crystal	symmetry	case	method	remark	result
YRh2B2C	Fmmm	-	PBEsol	-	unit-cell edge length a 5.301 angstrom; unit cell dimension b 5.301 angstrom; cell parameter along the c axis 10.29 angstrom; volumetric mass density 7.546 g/cm3; mean NN distance 1.910 angstrom; avg. distance from Y to its 4 NNs 2.650 angstrom
ilmenite-type CaSnO3	-	(10-11) face, 4.5 Å film	HISS+SOC	-	theoretical Eg (direct) 4.742 eV
aluminum silicide (Al8Si)	I4/mmm	(101) face, 10.8 Å film	HSE06	doubtful	DOS within ~0.2 eV of EF 0.332 states/eV per atom
intermetallic Ta2Nb2Mn	I4/mmm	neutral vacant Ta site (Vac_Ta), 25-atom cell	optB86b-vdW	-	DOS within ~0.4 eV of EF 1.067 states/eV per atom
intermetallic Sc12CuIn3	P4/mmm	substitutional Pb impurity at the In site (Pb_In) (site 1 of 2), 1 in 6	PBEsol	doubtful	DOS within ~0.4 eV of EF 1.264 states/eV per atom; M_tot per cell 9.472 Bohr magnetons
gallium nitride (GaN)	-	thin (110)-oriented layer, about 8 Å thick, with In for the outermost Ga	PBEsol+SOC	-	DOS within ~0.2 eV of EF 0.141 states/eV per atom
AlSiS3	P-31m	-	r2SCAN	-	me* 0.44 m_0
zinc molybdenum oxide (ZnMoO4)	P2/c	(110) face, 3.6 Å film	LDA	-	ionization potential (IP) 7.93 eV
Ba4MgIn	P4/mmm	(110) surface, 12.0 Å film	EV93	doubtful	DOS within ~0.2 eV of EF 1.177 states/eV per atom
Pb4SSeTe2	Pm	-	HSE06	-	theoretical largest eigenvalue gap in the neighborhood of the Fermi level 0.677 eV; theoretical HOMO-LUMO energy gap ΔEHL 0.677 eV
WAlN2	P3m1	-	r2SCAN+D3(BJ)	-	DOS within ~0.2 eV of EF 0.232 states/eV per atom
Sr4Mg3Al	P4/mmm	-	r2SCAN	-	unit-cell edge length a 4.100 angstrom; cell parameter along the c axis 16.79 angstrom
intermetallic PtAg	Pmmn	substitutional Au impurity at the Ag site (Au_Ag), 1 in 16	PBEsol	-	substitution energy E_sub 0.06 eV
FeBi2HfO6	P21/c	(010) surface, 12.0 Å film	AM05	-	theoretical bandgap energy 0.00 eV
intermetallic NbIrIn	P-62m	-	PBEsol	-	compression modulus 209 GPa
intermetallic Nb5Ir4Zn	P4/mmm	substitutional Ta impurity at the Nb site (Ta_Nb) (site 2 of 3), 1 in 20	PET-MAD-S 1.6 (machine-learned potential)	-	substitution energy E_sub -0.14 eV